| Compound | Space group | Method | Result |
|---|---|---|---|
| HfZr5N6 | P-6m2 | rSCAN | near-Fermi-level density of states (DOS, window half-width ≈ 0.4 eV) 0.247 states/eV per atom |
| MgZn$_2$Te$_3$ | P6$_3$mc | MACE-MPA-0 (machine-learned potential) | lowest Γ-point phonon frequency excluding acoustic modes (imaginary reported as negative) 22.30 cm^-1 |